polar orthorhombic (Pca21) ZrO2 with Zn on 3.12% of the cation sites and W on 3.12% of the cation sites, stress-free, one quasi-random Zr30ZnWO64 cell, uniform polarization reversal with the polar and spacer layers swapping roles by r²SCAN (remark: not checked against measurements) => energy of the reversed state relative to the start, with the dopants left in place -1.3 meV per formula unit, spontaneous polarization (half the charge switched along c) 49.7 μC/cm²
a-In–Ga–Zn–O with cation ratio In:Ga:Zn = 3:1:2, O atom (bonded to 3 In and 1 Ga; 3.05 Å from the defect) at an O vacancy holding one H (charge -1; as H on metal; the missing O was bonded to 1 In and 2 Zn; nearest metals Zn at 1.8 Å, In at 1.9 Å, Zn at 1.9 Å, In at 3.1 Å and Ga at 3.5 Å) by HSE06 on r2SCAN geometries (remark: such values missed their lab check; a learned potential made the glass; it may ionize in a larger cell; metals trap two of the electrons, and in HSE06 such forms are almost never as stable as charge +1) => quadrupole coupling C_Q of ¹⁷O 3.54 MHz
clean GaN(10-10), ordered monolayer of the carboxylic acid C12H24O3 (R-COOH → RCOO* + H*, R = 11-hydroxyundecyl, H* on a surface anion) by optB88-vdW on rev-vdW-DF2 geometries (remark: not checked against measurements; a small difference, which magnifies errors) => reaction energy per added molecule (on going from 2.43 to 3.04 per nm², negative if favourable) -5.0 eV, reaction energy per added molecule (on going from 3.04 to 4.06 per nm², negative if favourable) -3.6 eV
4H-SiC, magnesium atom occupying a silicon lattice site neighboring an interstitial fluorine atom, 4H polytype, charge 0, spin 1/2, on the quasi-cubic site of Si, about Cs symmetry, nucleus: C with 3 Si at 1.85 to 1.86 Å and 1 Mg at 2.19 Å, with the most spin by PBEsol on HSE06 geometries => isotropic ¹³C hyperfine coupling a 37.3 MHz, axial ¹³C hyperfine coupling b (A∥ = a + 2b) 43.5 MHz, net spin on the atom (in its Voronoi cell) 0.460 electrons
hydroxylated α-Al2O3(0001), with 15.3 bridging OH per nm², reaction O-H* + PCl3 → O-PCl2* + HCl (first ligand exchange), 1.37 nm² cell by rev-vdW-DF2//r2SCAN+rVV10 (remark: r2SCAN+rVV10 missed its lab check on barriers) => activation barrier (from the adsorbed state) 0.56 eV, transition-state energy (relative to the separated reactants) -0.01 eV, reverse barrier (from the adsorbed products) 1.02 eV, overall barrier (largest rise from any state to a later one, desorption included) 0.60 eV
SF6/θ-TaN(0001) with a full monolayer of NH on the next-layer N positions, coverage 1.12 per nm², intact by r2SCAN+rVV10 (remark: an idealized termination; at best metastable, as a reacted form is lower in r2SCAN+rVV10) => deformation energy of the surface 0.00 eV, deformation energy of the adsorbate 0.00 eV, interaction energy of the deformed adsorbate and surface -0.26 eV, nonlocal dispersion term of the adsorption energy -0.21 eV
CdSe (space group F-43m), in shear on (111) along [1-10], other stresses relaxed by r²SCAN (remark: this method missed its lab check) => ideal shear strength (first peak of the true stress) 2.15 GPa, ratio of the ideal strength to the shear modulus 0.199
reaction Hf(N(CH3)2)CpN* → HfCpN* + N(CH3)2* on Hf/N-terminated HfN(100) by RPBE//rev-vdW-DF2 => activation barrier from the adsorbed reactant 1.34 eV
wurtzite Zn0.67Mg0.33O doped with Na on 8.33% of cation sites and charge-compensated by vacancies on 4.17% of the O sites, stress-free, one quasi-random Zn28Mg16Na4O46 cell, uniform polarization reversal through the layered hexagonal structure by GGA-PBEsol (remark: not checked against measurements) => switching barrier 53.4 meV per formula unit, energy of the reversed state relative to the start, with the dopants left in place 12.0 meV per formula unit, spontaneous polarization (half the charge switched along c) 73.0 μC/cm²
a-In–Ga–Zn–O with cation ratio In:Ga:Zn = 2:1:2, O atom (bonded to 2 In and 2 Zn; 2.22 Å from the defect) at an O vacancy (charge +2; the missing O was bonded to 3 In and 1 Zn; nearest metals Zn at 2.0 Å, In at 2.2 Å, In at 2.6 Å, Zn at 2.8 Å and In at 3.2 Å) by r²SCAN (remark: not checked against measurements; a learned potential made the glass; without the cell's charged background, about 0.2 eV higher per unit of positive charge; with the core hole its sign may differ) => initial-state O 1s binding-energy shift (relative to its element's mean in the defect-free film) 0.00 eV, initial-state O 1s binding-energy shift (relative to the same atom without the defect) 0.09 eV
bixbyite In2O3, tin atom occupying an indium lattice site neighboring a zinc atom occupying an indium lattice site, charge +1, spin 1/2, on the In site with 6 O at a mean 2.19 Å and the In site with 6 O at a mean 2.19 Å, about C1 symmetry, nucleus: In with 6 O at 2.12 to 2.29 Å, 4.79 Å from the atom with the most spin by HSE (remark: a lower, rearranged state exists; the isotropic part lacks core polarization) => principal ¹¹⁵In hyperfine value (smallest in size) -40.5 MHz, principal ¹¹⁵In hyperfine value (middle in size) -44.8 MHz, principal ¹¹⁵In hyperfine value (largest in size) -45.0 MHz
gaseous BH2(OSiMe3), name: (trimethylsiloxy)borane by G0W0@ωB97X-D3(BJ)//ωB97X-D3(BJ) (remark: not checked against measurements) => binding energy of occupied level 13 (counted from the highest, with levels of like energy grouped) 22.3 eV, binding energy of occupied level 14 (counted from the highest, with levels of like energy grouped) 23.3 eV, binding energy of occupied level 15 (counted from the highest, with levels of like energy grouped) 31.0 eV